formula & space group & case & theory & computed band gap [eV] \\
\hline
covellite CuS & P63/mmc & +3.6% uniaxial strain along [0001], other dimensions held & PBE & 0.00 \\